Computed values

crystal; space group; system; method; remark; substitutional energy [eV]
Sc4SbTe3; Cmmm; Sn substituting for Sb, 1 in 4; r2SCAN+SOC; doubtful: it includes the strain energy of another functional's geometry; 0.66
trigonal Sn2GeSeTe2; P3m1; P-for-Se substitution (next to 6 Sn), 1 in 6; PET-OMat-S (machine-learned potential); -; 0.90
rhombohedral YScN2; R3m; As-for-N substitution (site 8 of 8), 1 in 24; r2SCAN+D3(BJ)-ATM; doubtful: it includes the strain energy of another functional's geometry; 3.44
tetragonal Pd2CuAl4; P4/mmm; In-for-Al substitution, 1 in 16; DFT-HSE06; -; 0.72